Calculated properties

When an O vacancy near the interface of amorphous La2O3 on amorphous HfO2 (4.1 Å into the amorphous HfO2 from interface 2, at a site bonded to 3 Hf) is calculated with HISS (remark: one site in one model; shallow levels aren't counted; a nearby site is lower; a lower state of another sort isn't counted; a lower structure may be missing), the thermodynamically stable charge state with E$_{F}$ at the valence band maximum of amorphous La$_{2}$O$_{3}$ is 2 e and the stable charge q with the Fermi energy at the amorphous La$_{2}$O$_{3}$ conduction-band edge is -2 e. We ran HISS on interstitial H near the interface of amorphous La2O3 on amorphous SiO2 (5.5 Å into the amorphous La2O3 from interface 1, bonded to 1 La + 1 O at charge +2, bonded to 4 La at charge -1) (remark: one site in one model; shallow levels aren't counted; includes a wider rearrangement of the stack; its depth differs with its charge) and found that its thermodynamically stable charge state with E$_{F}$ at the valence band maximum of amorphous La$_{2}$O$_{3}$ is 2 e and its stable charge q with the Fermi energy at the amorphous La$_{2}$O$_{3}$ conduction-band edge is -1 e.